Simulation summary

free-standing HfO₂ slab (parent phase: polar orthorhombic Pca21, orientation: (100), cation layers: 6), polarization along c, HF adsorbed on both sides, 2 per side per 25 Å² surface cell by r²SCAN on r²SCAN+rVV10 geometries (remark: not checked against measurements; the bare film is only metastable) => energy change from the bare film (per HF taken up, negative if favorable) -2.087 eV